First-principles data

According to r2SCAN+rVV10, In2AlGaN4 in No. 156 ([11-20] axis strained uniaxially by +1.6%) (remark: doubtful: it includes the strain energy of another functional's geometry) has a strain energy per atom of 2.219 meV per atom.

According to MACE-MPA-0 (machine-learned potential), Sr2HfRuO6 in No. 87 (+2% (001) biaxial strain) has a strain energy per atom of 8.351 meV per atom and a mean in-plane stress (negative in compression) of 4.983 GPa.

At the PBEsol level, SiGe2N4 in P21/m (+0.5% biaxial strain in the (001) plane) shows a strain energy per atom of 0.549 meV per atom and a mean in-plane stress (negative in compression) of 1.886 GPa.

At the MACE-MPA-0 (machine-learned potential) level, Co3Au3Sn2 in Amm2 (-3% uniaxial strain along [100]) shows a strain energy per atom of 2.183 meV per atom and a tension-positive uniaxial stress of -1.502 GPa.

At the SevenNet-l3i5 (machine-learned potential) level, HfO2 in Pca21 (+1.2% biaxial strain in the (001) plane) shows a strain energy per atom of 4.318 meV per atom and a mean in-plane stress (negative in compression) of 4.932 GPa.

According to SevenNet-0 (machine-learned potential), cobalt monoxide in No. 119 (applied [110]–[001] shear of +2.4%) (remark: doubtful) has a strain energy per atom of 0.885 meV per atom and a σ_shear of 0.988 GPa.

According to PBE, CsKO in No. 216 (+1.6% biaxial strain in (111), no Poisson relaxation) has a strain energy per atom of 1.508 meV per atom and a mean in-plane stress (negative in compression) of 0.636 GPa.

At the PET-OMAD-S (machine-learned potential) level, vacancy-ordered double perovskite cesium zirconium iodide (+1.6% biaxial strain in (001), no Poisson relaxation) shows a strain energy per atom of 1.458 meV per atom and a mean in-plane stress (negative in compression) of 0.332 GPa.

At the MACE-MPA-0 (machine-learned potential) level, TiNiSi4 in R-3m (-0.5% uniaxial strain along [11-20]) shows a strain energy per atom of 0.141 meV per atom and a tension-positive uniaxial stress of -0.608 GPa.

At the PET-OMAD-S+D3(BJ) (machine-learned potential) level, a free-standing 2D crystal of gallium(II) sulfide (in-plane uniaxial ε = +1.5%, ⊥ shortest lattice translation, other dimensions kept constant) shows a strain energy per atom of 1.575 meV per atom and a uniaxial stress (tension positive) of 1.250 N/m.

According to PET-OMat-S (machine-learned potential), CaMgHf2P4 in P4/mmm (+2.25% shear strain between [110] and [001]) has a strain energy per atom of 1.377 meV per atom and a σ_shear of 1.020 GPa.

According to PBE+D4, ordered InAs0.8Sb0.2 in No. 119 (applied [100]–[001] shear of +2.25%) has a strain energy per atom of 1.455 meV per atom and a σ_shear of 0.702 GPa.

According to vdW-DF2, InGa3Se3S in No. 156 ([1-100] axis strained uniaxially by +4.5%) has a strain energy per atom of 9.611 meV per atom and a tension-positive uniaxial stress of 2.292 GPa.

At the SevenNet-0 (machine-learned potential) level, ordered MoGe0.5Si1.5 in No. 38 ([100] axis strained uniaxially by -0.8%) shows a strain energy per atom of 0.336 meV per atom and a tension-positive uniaxial stress of -0.954 GPa.

At the PET-OMat-S+D3(BJ) (machine-learned potential) level, LiSbS2 in R-3m (+2% uniaxial strain along [11-20], other dimensions held) shows a strain energy per atom of 2.304 meV per atom and a tension-positive uniaxial stress of 1.880 GPa.

At the PET-OMat-S (machine-learned potential) level, CdZn3SO3 in Pm (+1.5% biaxial strain in the (001) plane, other dimensions held) shows a strain energy per atom of 3.597 meV per atom and a mean in-plane stress (negative in compression) of 2.392 GPa.